rSCAN predicts that NaLiTa2O6 (R3) has a harmonic average of the effective mass of holes over crystal directions of 2.748 m_0.

GLLB-SC predicts that a sheet of boron nitride (P-6m2, no. 187) (number of layers: 1) has a harmonic average of the effective mass of holes over crystal directions of 0.775 m_0.

PBE+D3(BJ) gives a sheet of SnZnTe2 (R3m, no. 160) (number of layers: 1) a harmonic average of the effective mass of holes over crystal directions of 0.187 m_0.

mBJ gives ordered MgS0.5Se0.5 (R-3m, no. 166) a harmonic average of the effective mass of holes over crystal directions of 0.509 m_0.

r2SCAN gives KAgIn2Se4 (I-4, no. 82) (remark: doubtful) a harmonic average of the effective mass of holes over crystal directions of 2.695 m_0.

PBE gives Y3Al2InN6 (P3m1) a harmonic average of the effective mass of holes over crystal directions of 0.502 m_0.

PBEsol gives In2Al5AsSb3P3 (Cm) a harmonic average of the effective mass of holes over crystal directions of 0.298 m_0 and a mixing energy relative to In2Al5AsSb6 and In2Al5AsP6 in the P1 structure of 30.45 meV atom⁻¹.

PBE predicts that ferroelectric LiTaO3 (R3c) (remark: doubtful) has a harmonic average of the effective mass of holes over crystal directions of 1.949 m_0.

PBE gives Mg6AlB3S12 (Pm, no. 6) (remark: doubtful) a harmonic average of the effective mass of holes over crystal directions of 1.118 m_0.

r2SCAN+rVV10 predicts that ordered W0.75Mo0.25SeTe (Pm, no. 6) has a harmonic average of the effective mass of holes over crystal directions of 1.073 m_0.

optB86b-vdW gives ordered InSe0.5S0.5 (Pmn2_1, no. 31) a harmonic average of the effective mass of holes over crystal directions of 0.307 m_0.

PBE gives Na2ZnGeO4 (C2/m, no. 12) (remark: doubtful) a harmonic average of the effective mass of holes over crystal directions of 1.894 m_0.

LAK gives Mg6SiSnGe (Imm2, no. 44) a harmonic average of the effective mass of holes over crystal directions of 0.214 m_0.

PBEsol+D3(BJ) gives lithium zinc phosphide (F-43m, no. 216) a harmonic average of the effective mass of holes over crystal directions of 0.222 m_0.

PBE predicts that La3AlGa2O9 (P-3m1, no. 164) (remark: doubtful) has a harmonic average of the effective mass of holes over crystal directions of 0.938 m_0.

PBE gives beta-quartz germanium(IV) oxide (remark: doubtful) a harmonic average of the effective mass of holes over crystal directions of 3.519 m_0.